Computed values

| Compound | System | Method | Remark | ¹¹⁵In nuclear quadrupole coupling constant (C_Q) [MHz] |
|---|---|---|---|---|
| a-InGaZnO$_{4}$ (cooling rate 3 K/ps) | In atom (bonded to 5 O at 2.04 to 2.28 Å), defect-free quenched configuration #5 | LAK on r2SCAN geometries | such values missed their lab check, which had only other elements; a learned potential made the glass | -222 |